Calculated properties

[WC] NaErSe2 (R-3m): net magnetic moment μ = 0.74 μ_B/atom